With ωB97X-D3(BJ), we obtain for SiCl$_{4}$ + N$_{2}$H$_{4}$ → SiCl$_{3}$NHNH$_{2}$ + HCl (gas-phase protonolysis) a Si-Cl distance (reacting bond in the first reactant) of 2.02 Å, a Si-Cl Mayer bond order (reacting bond in the first reactant) of 1.25, a Hirshfeld charge on the Si in the first reactant of 0.34 e, a H-N distance (reacting bond in the second reactant) of 1.02 Å and a H-N Mayer bond order (reacting bond in the second reactant) of 0.99.
With ωB97X-D3(BJ), we obtain for the transition state of the gas-phase ligand exchange MoOCl3 + SiH3N(CH3)2 → MoO(N(CH3)2)Cl2 + SiH3Cl (reaction path with spin multiplicity 2) a Si-Cl distance (forming bond) of 2.09 Å and a Si-Cl Mayer bond order (forming bond) of 0.96.